DFT-r2SCAN run on trigonal NaLiBe₂As₂ (space group No. 164) finished: density = 3.21 g/cm³, energy above competing phases = 13 meV/atom, cohesive energy = 3.21 eV/atom
DFT-r2SCAN run on Sr2(CN2)Br2 (space group C2/m) finished: formation energy = -1.63 eV per atom
r2SCANh run on trigonal SrMg₂N₂ (space group No. 164) finished: formation energy = -0.86 eV per atom
DFT-HSE06 run on tetragonal Sr₂CuO₂F₂ (space group No. 139) finished: calculated band gap = 2.23 eV
r2SCAN+rVV10 run on hexagonal RbBeSb (space group No. 194) finished: volume = 29.3 Å³ per atom
DFT-PBE run on orthorhombic LaPtIn (space group No. 62) finished: density = 10.22 g/cm³, energy above competing phases = 22 meV/atom, cohesive energy = 4.98 eV/atom, states at Fermi level = 0.52 per eV per atom
DFT-r2SCAN run on tetragonal Cs₂RbHgF₅ (space group No. 140) finished: formation energy = -2.41 eV per atom
HSEsol run on cubic RbCu₄Br₅ (space group No. 216) finished: calculated band gap = 1.96 eV